We ran r2SCAN+rVV10 on the etch step *ReF4 + *F → ReF5(g) (the Re is an adatom, and takes F from the terrace) on Re(0001) with 8.6 F per nm² on its terrace (1.05 nm² cell) (remark: the reference surface relaxed to a lower form; the surface rearranged as it relaxed) and found that its qTS(F) of the reacting atom (Bader) is -0.67 e. We ran r2SCAN+rVV10 on the ligand transfer F* + HI → I* + HF, which hands I to a top Hf atom (originally bonded to 6 F) on a-HfF4 (1.39 nm^2 surface supercell) (remark: one site of one small amorphous model) and found that its qTS(F) of the reacting atom (Bader) is -0.69 e, its qTS(Hf) of the reacting atom (Bader) is 2.84 e, its qTS(H) of the reacting atom (Bader) is 0.29 e and its qTS(I) of the reacting atom (Bader) is -0.18 e.